Simulation summary

With r2SCAN+SOC, we obtain for Al2As3In2Sb (space group P-4m2, #115) (-1.5% uniaxial strain along [001]) a volume per atom of 26.8 Å^3/atom.
Calculations on GeInLa (space group P3m1, #156) with BEEF-vdW yield a volume per atom of 28.1 Å^3/atom.